DFT results

Calculations on tetragonal LuCoPO [P4/nmm] ((001) plane strained biaxially by -0.75%) with HSE06 yield a calculated band-gap energy of 0.0 eV.